Computed values

We ran RPBE at r2SCAN's lattice on the complex formed by oxygen in an interstitial position and oxygen in an interstitial position in c-Si (charge 0, Cs symmetry, local vibrational mode: the highest of 4, an asymmetric Si-O-Si stretch) and found that its harmonic mode frequency ω (64-site supercell, Brillouin zone sampled at one point) is 987 cm^-1. When interstitial B in α-quartz SiO2 in P3221 (charge +1, C1 symmetry, local vibrational mode: the 3rd highest of 3, mainly a stretch of O-B, in a phonon gap) is calculated with HSE06 at r2SCAN's lattice (remark: its lab check passed, but had no case like this; the structure may be metastable in r2SCAN; may lie within the host's longitudinal optical band), the harmonic wavenumber is 942 cm^-1.